the Rh(111) surface reaction Cp + O → cyclo[CCHCHCHCH] + OH (all species adsorbed) was studied in harmonic transition-state theory on r²SCAN+rVV10//rev-vdW-DF2 (remark: the same calculation in rev-vdW-DF2 missed its lab check on barriers; the slab's lower magnetic state isn't used), where its log10 of the forward rate constant in s⁻¹ (200 °C, per site at unit coverages) equals -4.6, its log10 of the forward rate constant in s⁻¹ (300 °C, per site at unit coverages) equals -1.4, its log10 of the forward rate constant in s⁻¹ (400 °C, per site at unit coverages) equals 0.8 and its log10 of the backward rate constant in s⁻¹ (300 °C, per site at unit coverages) equals 5.9. Within r²SCAN-D4//ωB97X-D3(BJ), gaseous Ru(allyl)(CO) (name: (allyl)(carbonyl)ruthenium) (remark: not checked against measurements) is found to have a vertical ionization energy of 7.68 eV, an adiabatic ionization energy of 7.01 eV and a vertical electron affinity of 0.91 eV. Within r²SCAN+rVV10, t-Hf0.5Zr0.5O2 (space group P42/nmc) with uncompensated vacancies on 3.12% of the O sublattice (clamped to the polar phase's (111) plane at -2% biaxial strain, in its own lowest orientation, one quasi-random Hf16Zr16O62 cell) (remark: not checked against measurements; the tetragonal cell is distorted, and is tetragonal only on average; the atoms moved further after the cell was relaxed, which leaves some stress) is found to have a mean optical permittivity of 5.33. Within r²SCAN+rVV10, the reaction GaCl3 → GaCl2* + Cl* on OH-terminated amorphous Al2O3 (7.2 OH nm⁻²) (1.11 nm² cell) (remark: one patch of a glass that a learned potential made; other bonds change too; the slab has a lower form) is found to have a Ga-O distance at the transition state (a bond that the reaction forms) of 1.94 Å, a Cl-Al distance at the transition state (a bond that the reaction forms) of 2.19 Å, a Ga-Cl distance at the transition state (a bond that the reaction breaks) of 3.23 Å and a lower bound on the transition state's imaginary frequency of 28 cm-1.